An O atom (bonded to 1 In, 2 Ga and 1 Zn; 3.96 Å from the defect) at interstitial H (charge -1; as H on metal; nearest metals Ga at 1.8 Å, Zn at 1.8 Å, Zn at 2.0 Å, Ga at 2.7 Å and In at 3.5 Å) in amorphous InGaZnO4 (cooled at 270 K/ps) was studied in LAK on r2SCAN geometries (remark: such values missed their lab check; a learned potential made the glass; usually not the lowest form at this charge), where its NQCC C_Q for ¹⁷O equals -2.36 MHz.